{"formula": "YAlB2O6", "sg": "R-3, rhombohedral", "xc": "r2SCAN meta-GGA", "total magnetic moment per atom [μ_B/atom]": 0.00}
{"formula": "ThLaPS3", "sg": "P2_1/m, monoclinic", "xc": "r2SCAN meta-GGA", "total magnetic moment per atom [μ_B/atom]": 0.00}
{"formula": "Au2PdI2Cl2", "sg": "P-1, triclinic", "xc": "r²SCAN+rVV10", "total magnetic moment per atom [μ_B/atom]": 0.00}
{"formula": "Ga4PdSc", "sg": "Cmcm, orthorhombic", "xc": "r2SCAN meta-GGA", "total magnetic moment per atom [μ_B/atom]": 0.00}
{"formula": "MoNbTi", "sg": "Fmm2, orthorhombic", "xc": "DFT (PBE)", "total magnetic moment per atom [μ_B/atom]": 0.00}
{"formula": "Rh7Th4Ge6", "sg": "Im-3m, cubic", "xc": "r2SCAN meta-GGA", "total magnetic moment per atom [μ_B/atom]": 0.00}
{"formula": "Sc3Ir2Ga3", "sg": "P-6m2", "xc": "DFT (PBE)", "total magnetic moment per atom [μ_B/atom]": 0.00}
{"formula": "Ag2Te", "sg": "Pn-3m, cubic", "xc": "DFT (PBE)", "total magnetic moment per atom [μ_B/atom]": 0.00}
{"formula": "Pd8PtAs", "sg": "C2/m", "xc": "DFT (PBE)", "total magnetic moment per atom [μ_B/atom]": 0.00}
{"formula": "HgLuTlTe3", "sg": "Cmcm, orthorhombic", "xc": "r²SCAN+rVV10", "total magnetic moment per atom [μ_B/atom]": 0.00}
{"formula": "FeWCl7", "sg": "Ama2", "xc": "r²SCAN+rVV10", "total magnetic moment per atom [μ_B/atom]": 0.00}
{"formula": "K2Ge4Se9", "sg": "P1, triclinic", "xc": "r2SCAN meta-GGA", "total magnetic moment per atom [μ_B/atom]": 0.00}
{"formula": "RbLiCrO4", "sg": "P63", "xc": "r2SCAN meta-GGA", "total magnetic moment per atom [μ_B/atom]": 0.00}
{"formula": "SBr2", "sg": "I-42d, tetragonal", "xc": "r²SCAN+D4", "total magnetic moment per atom [μ_B/atom]": 0.00}
{"formula": "Li4SnO4", "sg": "P-43m", "xc": "r²SCANh", "total magnetic moment per atom [μ_B/atom]": 0.00}
{"formula": "CuPtAsS3", "sg": "P21", "xc": "r2SCAN meta-GGA", "total magnetic moment per atom [μ_B/atom]": 0.00}
{"formula": "Sn4Rh", "sg": "I4_1/amd, tetragonal", "xc": "DFT (PBE)", "total magnetic moment per atom [μ_B/atom]": 0.00}
{"formula": "MnP-type FeP", "sg": "Pnma", "xc": "DFT (PBE)", "total magnetic moment per atom [μ_B/atom]": 0.00}
{"formula": "Rh2O3(II)-type Al2O3", "xc": "DFT (PBE)", "total magnetic moment per atom [μ_B/atom]": 0.00}
{"formula": "BaTeO3", "sg": "P2_1/m, monoclinic", "xc": "r²SCAN+D3", "total magnetic moment per atom [μ_B/atom]": 0.00}
{"formula": "HgI2", "sg": "I-43m, cubic", "xc": "r2SCAN meta-GGA", "total magnetic moment per atom [μ_B/atom]": 0.00}
{"formula": "Gd2MgSn2", "sg": "P4/mbm", "xc": "r2SCAN meta-GGA", "total magnetic moment per atom [μ_B/atom]": 0.00}
{"formula": "PdNiBaP2", "sg": "P4/nmm, tetragonal", "xc": "r2SCAN meta-GGA", "total magnetic moment per atom [μ_B/atom]": 0.00}
{"formula": "YRb3F6", "sg": "I4/mmm, tetragonal", "xc": "r2SCAN meta-GGA", "total magnetic moment per atom [μ_B/atom]": 0.00}